First-principles data

compound  space group  case  method  remark  formation energy [eV]
S2Se5Zn7  Cm  neutral selenium vacancy (V_Se) (site 5 of 5), 42-atom host supercell, chemical potentials taken from the elemental phases  r2SCAN-L  doubtful: it includes the strain energy of another functional's geometry  3.48